Computed values

- Si(001)-(2×1) with all other surface sites capped by Cl, reaction BH3(g) → BH2* + H* (dissociative adsorption) at the two atoms of one dimer (bare Si and bare Si), slab model with a 2.36 nm² lateral cell: r2SCAN+rVV10 (remark: the saddle covers only a later part of the step) zero-point correction to the activation barrier (from the start of the path) -0.04 eV, zero-point correction to the transition-state energy (relative to the separated reactants) 0.06 eV
- amorphous SiO2 with 4.1 OH per nm², reaction O-H* + AlMe2(OiPr) → O-AlMe(OiPr)* + CH4 (first ligand exchange), 1.45 nm² cell: r2SCAN+rVV10 (remark: one patch of a glass that a learned potential made; the reference surface relaxed to a lower form) zero-point correction to the activation barrier (from the adsorbed state) -0.05 eV, zero-point correction to the transition-state energy (relative to the separated reactants) -0.06 eV, zero-point correction to the adsorption energy before reaction -0.01 eV, zero-point correction to the reaction energy (from the separated reactants to the separated products) 0.03 eV